First-principles data

At the r2SCAN meta-GGA level, orthorhombic Y2RuZn2 (Immm) shows a formation energy of -0.4 eV per atom.
According to r2SCAN meta-GGA, ZrCu4Al (P6/mmm) has a formation energy of -0.2 eV per atom.
At the r2SCAN meta-GGA level, rhombohedral CaLa3Rh8 (R3m) shows a formation energy of -0.7 eV per atom.
According to r2SCAN meta-GGA, cubic Mg4Pt7Ga6 (Im-3m) has a formation energy of -0.8 eV per atom.
According to r2SCAN meta-GGA, orthorhombic La8AgAl2 (Immm) has a formation energy of -0.2 eV per atom.
According to r2SCAN meta-GGA, MgRh2In2 (Imma) has a formation energy of -0.5 eV per atom.
At the r2SCAN meta-GGA level, La2RhGe6 (P-3m1) shows a formation energy of -0.6 eV per atom.
According to r2SCAN meta-GGA, monoclinic Ru4Rh3Pt2 (C2/m) has a formation energy of 0.0 eV per atom.
At the r2SCAN+rVV10 level, CrSbSe3 (P21/m) shows a formation energy of -0.5 eV per atom.
According to r2SCAN meta-GGA, orthorhombic Rh6AuGa5 (Cmmm) has a formation energy of -0.6 eV per atom.
At the r2SCAN meta-GGA level, CeAg2Sc2S6 (C2/m) shows a formation energy of -1.6 eV per atom.
According to r2SCAN meta-GGA, Cu4S2Cl5 (P-1) has a formation energy of -0.6 eV per atom.